PBEsol run on V2Ir3Zn [P4/mmm, no. 123] finished: density of states within about 0.2 eV of the Fermi level = 0.877 states/eV per atom, shear modulus (Hill average) = 118.6 GPa, Young's modulus (Hill average) = 309.4 GPa, elastic constant C11 = 456.6 GPa, elastic constant C12 = 135.1 GPa, elastic constant C13 = 212.5 GPa
r2SCAN run on Fe2Al [P-3m1, no. 164], (0001) slab, 7.6 Å slab finished: density of states within about 0.2 eV of the Fermi level = 0.614 states/eV per atom, spin polarisation near the Fermi level = -48.91 %, largest spin moment on one atom = 2.816 μB, orbital moment of the most magnetic element = 0.051 μB
r2SCAN run on Ni3CuAl2 [P4/mmm, no. 123], (110) slab, 6.1 Å slab finished: density of states within about 0.2 eV of the Fermi level = 0.438 states/eV per atom
PBEsol run on NbCo [Pnma, no. 62], (010) slab, 7.9 Å slab finished: density of states within about 0.2 eV of the Fermi level = 1.005 states/eV per atom
PBEsol run on V2Pd [P4/nmm], (100) surface, 4.4 Å film finished: density of states within about 0.2 eV of the Fermi level = 1.006 states/eV per atom
MVS run on Hf3PTe3 [P21/m, no. 11], (010) slab, 5.7 Å slab finished: density of states within about 0.2 eV of the Fermi level = 0.312 states/eV per atom
BEEF-vdW run on ZrAu2 [I4/mmm, no. 139], (100) slab, 7.1 Å slab finished: density of states within about 0.2 eV of the Fermi level = 0.932 states/eV per atom
LDA run on Sr2IrGa2 [C2/m, no. 12], (010) slab, 8.7 Å slab finished: density of states within about 0.2 eV of the Fermi level = 0.749 states/eV per atom
PBEsol run on LaZnGa3 [P21/m, no. 11] finished: density of states within about 0.2 eV of the Fermi level = 0.332 states/eV per atom, shear modulus (Hill average) = 45.52 GPa, Young's modulus (Hill average) = 113.5 GPa, Poisson's ratio (Hill average) = 0.247, longitudinal speed of sound in a polycrystal = 4.356 km/s, transverse speed of sound in a polycrystal = 2.525 km/s
r2SCAN run on Zr3Fe [P4/mmm, no. 123], (110) slab, 6.8 Å slab finished: density of states within about 0.2 eV of the Fermi level = 0.878 states/eV per atom, spin polarisation near the Fermi level = -13.76 %
HISS run on Hf3Au2CuAl3 [P-62m, no. 189], (10-10) slab, 5.8 Å slab finished: density of states within about 0.2 eV of the Fermi level = 0.648 states/eV per atom
r²SCAN+SOC run on Sc4AgZn5 [P4/mmm, no. 123] finished: density of states within about 0.2 eV of the Fermi level = 0.612 states/eV per atom